Calculated properties

An O atom (of a hydroxyl; neighbours Ga at 1.95 Å (which has 4 O), In at 2.31 Å (5 O), In at 2.37 Å (5 O); H at 0.983 Å; 0.98 Å from the defect) at interstitial H (charge +1; as a hydroxyl; nearest metals Ga at 2.4 Å, Ga at 2.6 Å, In at 2.7 Å, In at 2.8 Å and In at 2.8 Å) in amorphous InGaZnO4 (1 eV broadening, energy scale calibrated to ZnO's measured peak) was studied in r2SCAN with a full core hole (remark: not checked against measurements; a learned potential made the glass), where its peak cross-section of the O K-edge absorption (1st of 2 peaks) equals 1.36 Mb and its peak cross-section of the O K-edge absorption (2nd of 2 peaks) equals 0.38 Mb.

Within r2SCAN with half a core hole, an O atom (neighbours In at 2.04 Å (which has 5 O), Zn at 2.04 Å (4 O), Zn at 2.05 Å (5 O), Zn at 2.43 Å (5 O), Zn at 2.45 Å (5 O)) in amorphous InZnO_x (In/Zn = 1/3) (pristine, quenched model 2, 1 eV broadening, energies calibrated against the measured ZnO peak) (remark: not checked against measurements; a learned potential made the glass) is found to have a peak cross-section of the O K-edge absorption (the only peak) of 1.06 Mb.

An O atom (of a hydroxyl; neighbours In at 2.09 Å (which has 6 O), In at 2.15 Å (6 O); H at 1.002 Å; 1.0 Å from the defect) at interstitial H (charge +1; as a hydroxyl; nearest metals In at 2.5 Å, In at 2.5 Å, In at 3.0 Å, In at 3.0 Å and In at 3.0 Å) in amorphous phase of In-Ga-Zn-O with 5:1:3 cation stoichiometry (1 eV line broadening, absolute energy scale set by the measured peak of ZnO) was studied in r2SCAN with half a core hole (remark: not checked against measurements; a learned potential made the glass), where its peak cross-section of the O K-edge absorption (1st of 2 peaks) equals 0.72 Mb and its peak cross-section of the O K-edge absorption (2nd of 2 peaks) equals 1.60 Mb.

Within LAK with a full core hole on r2SCAN geometries, an O atom (neighbours Ga at 1.90 Å (which has 4 O), Ga at 1.91 Å (4 O), Ga at 1.96 Å (5 O); 2.48 Å from the defect) at an O vacancy (charge +2; the missing O was bonded to 3 Ga; nearest metals Ga at 2.3 Å, Ga at 2.4 Å, Ga at 2.7 Å, Ga at 3.0 Å and Ga at 3.3 Å) in amorphous Ga2O3 (1 eV broadening, energy scale calibrated to ZnO's measured peak) (remark: not checked against measurements; a learned potential made the glass) is found to have a peak cross-section of the O K-edge absorption (1st of 2 peaks) of 1.35 Mb and a peak cross-section of the O K-edge absorption (2nd of 2 peaks) of 0.70 Mb.